AlPt₂ (Pmma, no. 51), +1.5% biaxial strain in the (001) plane
functional: PET-OMAD-S (machine-learned potential)
V/N: 14.7 Å³/atom

Ce₂STeH₂ (P-3m1, no. 164)
functional: SevenNet-l3i5 (machine-learned potential)
V/N: 18.9 Å³/atom